According to DD-PBE0, oxygen vacancy in amorphous Ga–Sn–O (Ga:Sn = 1:1) (remark: a learned potential made the glass; not checked against measurements; in r2SCAN it would probably ionise first at most sites; a larger cell would probably lower r2SCAN's barrier at most sites) has an inter-site standard deviation of the lowest single-step vacancy migration energy, charge 0 of 0.93 eV.

At the DFT (r2SCAN) level, the metal atom (of those within 4 Å) whose 1s level changes most at an O vacancy (charge +2) in a-In–Ga–Zn–O with cation ratio In:Ga:Zn = 1:1:4 (remark: such values missed their lab check, which had only other elements; a learned potential made the glass; some sites include a lasting rearrangement of the glass) shows a mean magnitude of the ¹¹⁵In quadrupolar coupling constant C_Q over 6 sites where that atom is In of 273 MHz, a magnitude of the ¹¹⁵In NQCC C_Q, lowest of 6 In-occupied sites of 187 MHz, a largest ¹¹⁵In NMR quadrupolar coupling magnitude C_Q among 6 sites where the atom in question is indium of 330 MHz and a ¹¹⁵In NQCC (C_Q) magnitude scatter (1σ, N = 6 In sites) of 62 MHz.

According to r2SCAN+rVV10 on rescaled r2SCAN geometries, F trapped at a vacancy of V in V2N in P-31m (F next to 3 V and 1 N) (remark: not checked against measurements) has a binding energy of interstitial fluorine to the vacancy excluding ZPE (positive for attraction) of 1.94 eV and a zero-point-corrected vacancy binding energy E_bind of interstitial F (ZPE from r2SCAN, positive when binding is favorable) of 1.93 eV.

According to RPBE//r2SCAN+rVV10, the reaction AlCl3 → AlCl2* + Cl* (dissociative adsorption) on bare Pt(111) (1.07 nm² cell) (remark: not checked against measurements; its electronic state is in doubt) has a binding energy before reaction (negative if bound) of -0.53 eV, a reaction energy relative to the separated reactants of -0.18 eV and an energy of the product at the best site found, relative to the separated reactants of -0.28 eV.

At the CCSD(T) with measured sublimation enthalpies level, the reaction Ir(hfac)(CO)2(g) + 5/3 O3(g) → Ir(s) + 5/2 CF2O(g) + 2 CO2(g) + 5/2 CO(g) + HF(g) (hfac: hexafluoroacetylacetonate) shows a ΔH_r at 298 K of -12.45 eV.

At the r2SCAN with HSE06 band edges level, interstitial Mo in 3C-SiC in F-43m (in the growth that favours it most, with chemical potentials relative to the elements of -0.3 eV for Mo) (remark: a lower state may be missing; not checked against measurements) shows an E_f(q = -1, E_F = E_VBM) of 12.80 eV.

At the DFT (r2SCAN) level, the Nb(Zr)–F(O) pair in monoclinic ZrO2 (most favourable atomic arrangement for each defect charge) (remark: the pair may not be bound; not checked against measurements) shows a lowest principal value of the force dipole tensor at defect charge q = +2, Fermi level at the top of the valence band (positive when it dilates the crystal) of -10.9 eV, an intermediate principal double-force moment of the defect (elastic dipole, positive = expansive), charge +2, Fermi level at the top of the valence band of -1.4 eV and a highest principal component of the elastic dipole tensor, P_max (charge state +2, Fermi level at the valence band maximum, positive for expansion of the host) of -0.3 eV.

At the B3LYP-D4/C-PCM level, the intermediate in the aqueous oxidation of the Si-Si bond of SiF3-SiH2SiH3 (a cluster model of silicon) by peracetic acid (3 further explicit waters, etchant at 1 mol/L, multistep oxidation; at this point: adduct) shows a length of the Si–Si bond to the leaving group of 2.362 angstrom, a new-bond length d(Si–O) of 1.810 angstrom and a bond angle between the newly attached and departing groups of 85 °.

According to RPBE, a single Mg adatom at an A step (with a square microfacet) of Os(0001) (remark: the same calculation in r2SCAN+rVV10 missed its lab check on barriers) has a hopping activation energy on the upper side of the step, on the terrace of 0.069 eV, a hop barrier for an adatom attached at the step's foot, moving along the step of 0.368 eV, an E_hop for descent over the step (from the upper edge) of 0.100 eV and an E_ES (hopping), descent saddle relative to terrace saddle of 0.161 eV.

According to PBEsol on HSE06 geometries, the Vac(N)–Sc(Ga) pair in wurtzite GaN (charge -1, spin 1, about Cs symmetry, nucleus: Ga with 3 N at 1.99 to 2.00 Å, 2.87 Å from the atom with the most spin) (remark: the ground state is unsure; the isotropic part lacks core polarization) has a Fermi contact term for ⁶⁹Ga of 666 MHz and an anisotropic part (A∥ − a_iso)/2 of the ⁶⁹Ga hyperfine interaction of 22.2 MHz.

At the LAK on r2SCAN geometries level, an O atom (bonded to 2 In and 1 Ga; 2.74 Å from the defect) at interstitial H (charge -1; as a hydroxyl; nearest metals Ga at 2.4 Å, Ga at 2.5 Å, In at 2.6 Å, Ga at 3.0 Å and Ga at 3.1 Å) in a-In-Ga-O (cation ratio In:Ga = 1:5) (remark: such values missed their lab check; a learned potential made the glass; metals trap two of the electrons, and in HSE06 such forms are almost never as stable as charge +1) shows an oxygen-17 quadrupolar coupling C_Q of 3.14 MHz.

At the hybrid DFT (HSE06) level, As on the Si site near the interface of Si4O5N2 on Si(001) (d = 1.6 Å from interface 2 into a-Si4O5N2, first shell 1 N / 3 O) (remark: one site in one model; this method missed its lab check) shows an isotropic part of the 29Si hyperfine tensor at the atom with the largest spin, charge state 0 of -420.8 MHz.

According to DFT (r2SCAN), Lu2Ni2Al in Immm has an a-axis length of 4.1081 angstrom, a lattice parameter b of 5.2739 angstrom and a c-axis length of 8.0683 angstrom.

According to harmonic transition-state theory on r2SCAN+rVV10//rev-vdW-DF2, the reaction Si2H6* → 2 SiH3* on Co/Si-terminated CoSi(100) precovered with 1.3 iPr-amd per nm² (1.56 nm² cell, iPr-amd: N,N'-diisopropylacetamidinate) (remark: the same calculation in rev-vdW-DF2 missed its lab check on clean surfaces' barriers; the barrier may be too high, as the path starts above the reactants' lowest state; the slab's lower magnetic state isn't used) has a log10 k_b (s⁻¹ per site, unit coverages) at 300 °C of -4.3 and a log10(reaction probability per collision from the gas) at 300 °C, site blocking by the layer ignored of 0.0.

According to rev-vdW-DF2//r2SCAN+rVV10, the reaction H2S(g) → S(surface) + H2(g) on (111) surface of CoSi2, terminated by a Si-Co-Si trilayer and initially bare, after adsorbing 8.2 S per square nanometre (A = 1.10 nm² per surface cell) (remark: not checked against measurements; a rebuilt layer, which a real surface needn't reach) has an avg. reaction energy, zero to current coverage of -1.21 eV.

According to TASK on r2SCAN geometries, F-43m AlSb containing 2.7×10²⁰ cm⁻³ of Be_Al defects (1.56% of Al sites) (regular array of uncharged dopant atoms, r2SCAN+rVV10-optimized cell of the undoped host, spin-orbit effects omitted) (remark: not checked against measurements) has a dopant scattering strength for holes 0.16 eV from the band edge at scattering vector 0.44 Å⁻¹, as rms matrix element times cell volume of 38 eV Å³.

At the optB86b-vdW on r2SCAN geometries level, a Sn(Ru) center in cubic RuSi in Pm-3m, cubic (remark: not checked against measurements; may not be converged with the cell's size) shows a dissolution energy of Sn with elemental bulk Sn and Ru as reference states of 5.77 eV.

At the HISS level, the N(i)–Ti(Hf) pair in m-HfO2 (M_tot = 0 μ_B at q = -1, M_tot = 1 μ_B at q = -2, metastable state at q = -2) (remark: one charge is never the lowest (negative U); one vibration describes it poorly; such values missed their lab check) shows a Huang–Rhys factor in charge state -1, starting from the geometry of charge state -2 of 40, a ħω_eff, charge state q = -1, along the -1/-2 configuration coordinate of 26 meV, a Huang–Rhys factor in charge state -2, starting from the geometry of charge state -1 of 32, a ħω_eff, charge state q = -2, along the -1/-2 configuration coordinate of 29 meV and an emission bandwidth at 0 K for electron capture by a center of charge -1 of 0.43 eV.

According to r2SCAN on r2SCAN+rVV10 geometries, a Cl atom (bonded to Si) of intact adsorbed SiCl4 on bare W(110) (coverage 0.88 per nm²) (remark: at best metastable, as a reacted form is lower) has a ground-state Bader charge of Cl of -0.72 e.

According to hybrid DFT (HSE06), Ga on As's site in zinc-blende GaAs in F-43m (net spin 3 μB at charge +1 and 2 μB at charge 0) (remark: the spin is unsure) has a transition level ε(+1/0) measured from the VBM of 0.11 eV and a transition level ε(+1/0) measured down from the CBM of 1.24 eV.

According to DFT (r2SCAN), the H(i)–Si(C) pair in cubic C in Fd-3m, cubic (M_tot = 1 μ_B at q = 0, M_tot = 0 μ_B at q = -1, metastable state at q = -1) (remark: the pair isn't bound at some charges) has a generalised configuration coordinate offset ΔQ between the 0 and -1 charge states of 0.34 amu^½ Å and a ΔR_max between charge states 0 and -1 of 0.04 angstrom.

At the DFT (r2SCAN) level, a freestanding 1.17 nm (112) film of tetragonal HfAl3 in I4/mmm, tetragonal (D0_22, 5 atomic layers thick, T = 300 K, transport along [1-10]) (remark: not checked against measurements) shows a width-normalized ballistic conductance of 5.34 G₀/nm, a ballistic Landauer conductance per cross-sectional area G/A of 0.353 ×10¹⁵ S/m², a per-area ballistic conductance ratio (G/A)/(G/A)_bulk of 0.757 and a conductivity normalised by its bulk value at the same constant τ of 0.453.

According to BEEF-vdW on rev-vdW-DF2 geometries, an ordered monolayer of the alcohol C10H5F17O (R-OH → RO* + ½ H2, R = 1H,1H,2H,2H-perfluorodecyl) on bare Cu(100) (3.16 molecules per nm², 1 per cell) (remark: not checked against measurements) has a reaction energy per molecule relative to the uncoated surface and gas-phase molecules (negative = favorable) of -0.95 eV and a work function of the unfunctionalized surface of 4.73 eV.

At the rev-vdW-DF2 level, *CH2CHCH → *CHCHCH + *H on Mo5Si3(110) (Si-terminated) shows a transition-state C–H bond length for the bond being broken of 1.58 angstrom, a modulus of the imaginary harmonic frequency of the transition structure on a rigid slab of 1036 1/cm, a q_Bader(ads) at the TS of -1.56 e and a ΔZPE‡ (forward) of -0.15 eV.

At the RPBE ΔSCF on r2SCAN+rVV10 geometries level, a surface Ti atom (bonded to 5 N, and to C of the adsorbate; 0.1 Å below the adsorbate-free surface's top heavy atom) beside the adsorbed product of the step W(CO)6 → W(CO)5* + CO* on bare (100) face of TiN (0.86 nm⁻² coverage) (remark: its lab check passed, but had no case like this; the program warned about the relaxation's electronic state; its calibration, in a metal, may not carry over; the product may have lower forms) shows a Ti 2p3/2 binding energy (referenced to the Fermi level, calibrated to one measured line) of 454.66 eV.

At the ωB97M-V/SMD//B3LYP-D4 level, the aqueous cleavage of the Ga-Sb bond of Ga(OH)2(H2O)-SbH2 (a cluster model of GaSb) by acid hydrolysis with H3O⁺ (3 further explicit waters, etchant at 1 mol/L, hydrolysis) (remark: this method missed its lab check; includes the metal's uptake of water; the metal may hold too few waters) shows an electronic energy of the intermediate relative to the separated reactants (with the bond whole and no new group other than water on the metal) of -34.8 kJ/mol and a ΔE_el(separated reactants → product complex) of -62.8 kJ/mol.

At the DFT (r2SCAN) level, an O atom (bonded to 2 In and 1 Ga; 3.37 Å from the defect) at an O vacancy holding one H (charge +1; as H on metal; the missing O was bonded to 4 In; nearest metals In at 2.2 Å, In at 2.2 Å, In at 2.5 Å, In at 2.6 Å and Ga at 3.6 Å) in a-In-Ga-O (cation ratio In:Ga = 2:1) (remark: not checked against measurements; a learned potential made the glass; without the cell's charged background, about 0.2 eV higher per unit of positive charge; with the core hole its sign may differ) shows an O 1s BE shift (initial state only) vs. mean O BE of the defect-free film of 0.05 eV and an O 1s binding energy shift without final-state effects, relative to the same atom in the absence of the defect of 0.07 eV.

At the DFT-PBEsol level, an O adatom on Rh(111) shows a shortest distance to an Rh atom at the transition state of the lowest-barrier hop of 1.91 angstrom, a z_TS − z_top(clean) for the lowest-barrier hop of 1.42 angstrom, a Bader charge at the saddle point of the lowest-barrier hop of -0.71 e and an absolute value of the Hirshfeld-projected spin moment on the adatom, easiest-hop TS of 0.00 μB.

At the DFT (r2SCAN) level, an O atom (bonded to 5 In; 2.71 Å from the defect) at interstitial H (charge -1; as H on metal; nearest metals Ga at 1.6 Å, In at 2.0 Å, In at 3.1 Å, In at 3.3 Å and In at 3.4 Å) in a-In–Ga–Zn–O with cation ratio In:Ga:Zn = 4:1:1 (remark: such values missed their lab check; a learned potential made the glass; usually not the lowest form at this charge; includes a lasting rearrangement of the glass) shows an oxygen-17 quadrupolar coupling C_Q of 1.60 MHz and an electric-field-gradient (EFG) asymmetry η of 0.83.

According to ωB97M-V//ωB97X-D3(BJ), the gas-phase dissociative ionization e⁻ + Cu(nacnac)(OH2) → Cu(nacnac) + H2O⁺ + 2 e⁻ (nacnac: N,N'-dimethyl-2,4-pentanediiminato) (remark: not checked against measurements) has a thermochemical onset at 0 K of 12.80 eV.

At the hybrid DFT (HSE06) level, a vacancy on the Si site near the SiO2-on-4H-SiC(1-100) interface (4-fold C-coordinated site in 4H-SiC, 2.8 Å away from interface 1) (remark: one site in one model) shows a spin-only total magnetic moment of the supercell, charge state -2 of 2 μB, a minimum C–C distance across the vacancy (q = -2) of 3.28 angstrom and a maximum on-site spin moment from Hirshfeld partitioning, on C, charge state -2 of 0.55 μB.

According to transition-state theory with Eckart tunneling on r2SCAN-D4//ωB97X-D3(BJ), the gas-phase formation of Ta(PH2)Br4 and HBr from TaBr5 and PH3 by protonolysis (remark: the same calculation in ωB97M-V missed its lab check on rates) has a log10 k_HPL at 100 °C (k in cm³/molecule/s) of -25.4, a log10 k_HPL at 200 °C (k in cm³/molecule/s) of -22.9, a log10 k_HPL at 300 °C (k in cm³/molecule/s) of -21.2 and a log10 k_HPL at 400 °C (k in cm³/molecule/s) of -20.0.